DFT results

According to scalar-relativistic CCSD(T), a two-atom system of uncharged K and Pb in free space (ΔE = E_pair − ΣE_atom, lowest electronic state identified) (remark: not checked against measurements; lacks spin-orbit coupling, which matters here) has a pair interaction energy at an interatomic distance of 2.8 Å of -0.831 eV.

According to PBE0-D3(BJ)//ωB97X-D3(BJ), the gas-phase dissociative ionization e⁻ + TaCl2 → TaCl⁺ + Cl + 2 e⁻ (remark: not checked against measurements; a ground state's spin is unsure) has a thermochemical onset at 0 K of 12.54 eV.

According to r2SCAN, an O atom (bonded to 3 In; to 3 In and 1 Zn without the defect; 2.67 Å from the defect) at interstitial H (charge -1; as H on metal; nearest metals In at 1.9 Å, In at 2.0 Å, In at 2.7 Å, In at 2.9 Å and In at 3.4 Å) in amorphous oxide of In and Zn in the atomic ratio 5:1 (remark: such values missed their lab check; a learned potential made the glass; usually not the lowest form at this charge; includes a lasting rearrangement of the glass; the sign means little, as η is near 1) has a C_Q (e²qQ/h) of ¹⁷O of 4.13 MHz and a ηQ of 0.99.

According to r²SCAN+rVV10, an F atom (bonded to B; one of 2 alike) of intact adsorbed BF3 on Ir(111) surface with a 1/4 ML (2×2) oxygen overlayer in fcc hollow sites (adsorbed at an areal density of 0.98/nm²) (remark: a bond of the surface opens) has an interatomic distance between bonded F and B atoms of 1.35 Å and a vertical position with respect to the top non-H surface atom prior to adsorption of 2.2 Å.

At the r2SCAN level, the intrinsic stacking fault on the (111) plane of an fcc Ag0.25Au0.75 random solid solution (without solute segregation) (remark: this method missed its lab check) shows a γSF of 29.7 mJ/m².

According to HSE06, Y3Pt2Ga9 (space group Immm) (crystal structure from r²SCAN, cell edges a, b, c in order of increasing length) has a specific Sharvin conductance, (001) plane of 0.247 ×10¹⁵ S/m², a specific Sharvin conductance, (100) plane of 0.432 ×10¹⁵ S/m², a specific Sharvin conductance, (010) plane of 0.388 ×10¹⁵ S/m², a specific Sharvin conductance, (110) plane of 0.427 ×10¹⁵ S/m², a specific Sharvin conductance, (101) plane of 0.415 ×10¹⁵ S/m² and a specific Sharvin conductance, (011) plane of 0.358 ×10¹⁵ S/m².

According to r²SCAN-D4//ωB97X-D3(BJ), dissociative ionization of gaseous Ni(CO)3(OH2) to Ni(CO)3⁺ + H2O + 2e⁻ by electron impact (remark: not checked against measurements; the double hybrid and the other functionals disagree) has a thermochemical onset at 0 K of 9.01 eV.

According to HSE06 on r²SCAN+rVV10 geometries, a free-standing (100) film of 6 cation layers cut from monoclinic (P21/c) HfO2 (with 2 × (O added as a peroxide) on each face per 27 Å² cell) (remark: not checked against measurements; the k-mesh can miss a band edge) has an IP (average of both sides) of 8.79 eV, an E_vac − E_CBM averaged over both faces of 4.39 eV and a calculated E_gap (counting any surface states) of 4.4 eV.

At the r2SCAN level, heavily doped Ge (Fd-3m) with As substituting for 0.781% of the host atoms (3.4×10²⁰ cm⁻³) (regularly spaced neutral dopants, constrained to the pristine r2SCAN cell, no SO coupling, CBM assigned to the L point) (remark: not checked against measurements) shows a v_doped/v_undoped (band velocity at the Fermi surface, supercell folding corrected) of 1.03, an unfolded-band spectral weight at kF of 96 %, a site-projected band weight on As (Fermi surface) of 5.0 % and a projected weight of the undoped band on the atom to be replaced, at the Fermi surface of 0.8 %.

At the HSE06 level, a Si dangling bond (backed by one Ge, one O and one Si) near the interface of HfO2/SiO2 on Si0.75Ge0.25(001) strained to Si (0.6 Å into the Si0.75Ge0.25 from interface 1, the upper (001) face of Si0.75Ge0.25 against SiO2, total charge +1, reaction: Si-H + H on an anion → bare Si + H2) (remark: one path at one site in one model; the reactants have a lower arrangement; this method missed its lab check) shows a forward activation energy of 0.25 eV and a reaction energy ΔEr (EFS − EIS) of 0.00 eV.

At the r²SCAN+rVV10 level, one H2 molecule in amorphous Si3N4 network (at one cell's limiting aperture, a ring window of 4 Si and 4 N atoms, centered 1.65 Å from the closest atom of the undeformed glass, nearest contact H–N 1.89 Å) (remark: a learned potential made the glass; for the intact gas, which may also react with the glass) shows a length of the diffusive jump over the energy barrier of 4.2 Å, a largest net host-atom displacement for the hop across the barrier of 0.2 Å, a single-jump Ea from the less stable side (coarser settings) of 0.48 eV and a migration energy Em for that individual jump from its deeper side, computed with coarser settings of 2.53 eV.

According to r2SCAN, a Hg-on-Si substitution (Hg(Si)) in alpha-quartz silicon dioxide (space group P3221) (total magnetic moment 0 μB for q = 0 and 1 μB for q = -1, metastable configuration at q = 0) (remark: a lower electronic state was found; such values missed their lab check) has a reorganisation energy λ for q = 0, starting at the q = -1 equilibrium geometry of 0.76 eV and a reorganisation energy λ for q = -1, starting at the q = 0 equilibrium geometry of 1.26 eV.

At the rev-vdW-DF2 level, the elementary step HCl* + O* → OH* + Cl* on Mo5Si3(110) with Si termination (remark: this method missed its lab check) shows an activation energy Ea (reference: reactants adsorbed separately) of 0.09 eV.

According to PBEsol on r²SCAN+rVV10 geometries, a free-standing (-111) slab of monoclinic (P21/c) Hf0.5Zr0.5O2 with 2 cation layers (Hf planes alternating with Zr planes, H2O coverage: 4 per 44 Å² cell on each face) (remark: not checked against measurements; some molecules are loosely bound and turn easily; sensitive to the arrangement of H) has a magnitude of the vacuum-level offset between the two faces of 0.01 eV.

At the CCSD(T)//ωB97X-D3(BJ) level, the gas-phase ligand exchange Zn(CH3)2 + Si2H6 → ZnH(CH3) + CH3SiH2SiH3 (remark: not checked against measurements) shows a H(products) − H(reactants) at 298 K of -3.6 kJ mol⁻¹.

At the r²SCAN-D4//ωB97X-D3(BJ) level, the gas-phase dissociative ionization e⁻ + GaMe3(NHMe2) → GaMe3 + HNMe2⁺ + 2 e⁻ (remark: not checked against measurements) shows a thermochemical onset at 0 K of 8.82 eV.